Computed values

According to SevenNet-0 (machine-learned potential), lithium zinc hafnium sulfide (Li$_{2}$ZnHfS$_{4}$) (P-42m) has an isotropic shear modulus μ (Hill approximation) of 15.11 GPa, an E$_{Hill}$ of 40.18 GPa, a C11 of 52.32 GPa, a C12 of 36.98 GPa, a C13 of 30.95 GPa and a C33 of 52.17 GPa.
At the r2SCAN level, Se substituting for P in In7P3As4 (R3) (1 in 6) shows a lattice constant a of 11.31 Å, a lattice parameter c of 10.56 Å, an average distance from the dopant site to its 4 nearest neighbors of 2.749 Å and a volumetric strain based on volume per atom of 2.264 %.
According to PET-MAD-S 1.6 (machine-learned potential), C2 Ge1 Pb1 Y6 (Fm-3m) has a transverse elastic wave velocity in the polycrystal of 3.115 km/s and a Debye temperature (elastic) of 360.5 K.
According to PBEsol, Al1 In4 N3 P2 (R3m) has a density of states within about 0.4 eV of the Fermi energy of 0.096 states/eV per atom.
At the HISS+SOC level, TiNbAl$_{2}$ intermetallic (P4/mmm) shows a density of states within about 0.4 eV of the Fermi energy of 0.404 states/eV per atom.
According to r²SCAN+rVV10, a substitutional cobalt dopant ($\mathrm{Co_{Ti}}$) (11-fold site) in omega-titanium (1 out of 36) has an energy of substitution of 0.3 eV.
At the GAM level, a neutral P vacancy in Ru3P2 (P-3m1) (30-atom cell) shows a density of states within about 0.4 eV of the Fermi energy of 0.682 states/eV per atom.
According to r²SCAN+rVV10, Ti substituting for Rh in Rb3RhF6 (P-1) (1 in 4) has a total magnetic moment per cell of 1 μB and a max. atomic spin moment m$_{s}$ of 0.746 μB.
According to optB88-vdW, hafnium germanide (Hf$_{3}$Ge$_{2}$) (P4/mbm) has a density of states within about 0.2 eV of the Fermi energy of 0.684 states/eV per atom.
According to HISS, Sc substituting for Hf in HfCrAl4 (Pmma) (25% Sc) has a density of states within about 0.4 eV of the Fermi energy of 0.371 states/eV per atom, a near-E$_{F}$ spin polarization of -4.64 %, a total magnetic moment per cell of 12.33 μB and a max. atomic spin moment m$_{s}$ of 3.574 μB.
According to PBEsol, a germanium-on-indium substitution ($\mathrm{Ge_{In}}$) in TiAl3-type Pd$_{3}$In (1 out of 8) has an energy of substitution of 0.3 eV.
At the LAK level, a bismuth-on-arsenic substitution ($\mathrm{Bi_{As}}$) in As2 Ba1 Hf1 O8 (P-3) (1 out of 6) (remark: doubtful: it includes the strain energy of another functional's geometry) shows an energy of substitution of 4.0 eV.
According to r2SCAN, lithium magnesium tin selenide (Li$_{2}$MgSnSe$_{4}$) (Pc) has an electron effective mass m* of 0.38 mₑ.
At the r²SCAN+D3(BJ) level, a neutral indium-site vacancy ($\mathrm{V_{In}}$) in titanium indium sulfide (Ti$_{3}$InS$_{6}$) (R-3) (40-atom supercell, referenced to the pure elements) (remark: doubtful: it relaxed to a cell whose proportions differ from the given one's by over 8%) shows a formation energy E$_{f}$ of 0.5 eV.
According to PET-OMat-S (machine-learned potential), the (110) surface of BaIr8P4 (I4/m) (22.0 Å film) has a surface energy σ of 1.7 J/m^2.
At the PBEsol level, a (110)-oriented surface of M-gadolinium tantalate (film thickness 14.4 Å) shows a surface energy σ of 1.1 J/m^2.
According to r2SCAN, Rb2KAg3Sb2 (R-3m) has a lattice constant a of 6.360 Å and a lattice parameter c of 22.95 Å.
At the r2SCAN level, a (11-20)-oriented surface of cobalt osmium fluoride (CoOsF$_{6}$) (R-3) (film thickness 7.8 Å) (remark: doubtful: the reference from which the result counts may be unsound) shows a surface energy σ of 0.8 J/m^2.
At the r2SCAN level, a lanthanum-on-yttrium substitution ($\mathrm{La_{Y}}$) (14-fold site) in MgY$_{4}$Zn$_{2}$Al intermetallic (R-3m) (1 out of 16) shows an energy of substitution of 0.3 eV.
At the r2SCAN level, As1 Ca2 Mg1 P1 (Cmc2$_{1}$) shows an electron effective mass m* of 0.38 mₑ.
According to PBEsol, the (110) surface of Cs2CrF6 (Fm-3m) (12.6 Å film) has a max. atomic spin moment m$_{s}$ of 1.760 μB.
At the EAM (force field) level, AuCu$_{2}$ intermetallic (I4$_{1}$/amd) shows an atomic volume of 13 Å³ per atom.
At the WC level, barium lead calcium telluride (BaPb$_{3}$Ca$_{4}$Te$_{8}$) (I4/mmm) (remark: doubtful) shows an orientationally averaged effective hole mass (harmonic average) of 0.161 mₑ.
According to PBEsol, BaHfS3 (Cmcm) has a ΔH$_{f}$ of -1.8 eV per atom.